Computed values

Crystal  Symmetry  System  Method  Result
orthorhombic Sr2La2O5  Cmce, no. 64  C_i center  the study of a defect (r2SCAN, against HSE06's band edges)  mid-gap defect formation energy in the most favourable chemical-potential limit 3.17 eV; energy to form the interstitial from its elemental reservoir at a mid-gap Fermi level 3.17 eV
trigonal ordered ZnTe0.8Se0.2  P3m1, no. 156  As_Se center  the study of a defect (r2SCAN+rVV10, against HSE06's band edges)  mid-gap defect formation energy in the most favourable chemical-potential limit 0.00 eV